DFT results

MACE-MPA-0 (machine-learned potential) predicts that orthorhombic Ge$_3$SiTa$_4$Zr$_4$ (space group Amm2) has a volume of 18.7 Å³ per atom. rVV10 predicts that trigonal HfMoS$_8$W$_2$ (space group P3m1) has a volume of 19.5 Å³ per atom.